DFT results

With GGA-PBEsol, we obtain for MgZnSiO4 in I212121, no. 24 (under uniaxial strain of +1.5% in the [010] direction) an a-axis length of 6.493 Å, a b lattice parameter of 6.933 Å, a c of 7.083 Å, a ρ of 3.786 g/cm3, a ⟨dNN⟩ of 1.739 Å and a shortest Si–X distance (X in the first shell) of 1.645 Å.